| Crystal | Case | Theory | Remark | Bader charge of Cu (ground state) [e] | Bader charge of Cu (with the core hole, counting its charge) [e] |
|---|---|---|---|---|---|
| pristine copper (111) substrate | surface Cu atom (bonded to 9 Cu, and to I of the adsorbate; level with the adsorbate-free surface's top heavy atom; one of 9 alike) beside reacted SiI4 (split into ISi (on Cu) and 3 × I (on Cu)), at a coverage of 1.14/nm² | r2SCAN on r2SCAN+rVV10 geometries | other products may be lower | 0.07 | 0.57 |